Computed values

DFT (PBE) gives BiKTe2 [No. 166] (+1.6% biaxial strain in the (0001) plane) (remark: without LO-TO splitting) a highest phonon wavenumber at q = 0 (without LO–TO splitting) of 118 cm-1.
DFT (PBEsol) gives a sheet of WSSe (+3% uniaxial strain in its plane, at right angles to a shortest lattice vector, other dimensions held) (remark: without LO-TO splitting) a highest phonon wavenumber at q = 0 (without LO–TO splitting) of 404 cm-1.
DFT (r2SCAN) predicts that Ba3BPO3 [P63/mmc] (+2% biaxial strain in the (0001) plane, other dimensions held) (remark: without LO-TO splitting) has a highest phonon wavenumber at q = 0 (without LO–TO splitting) of 1174 cm-1.
PET-OMat-S (machine-learned potential) gives NiCo5Cu2 [No. 123] (remark: without LO-TO splitting) a highest phonon wavenumber at q = 0 (without LO–TO splitting) of 264 cm-1.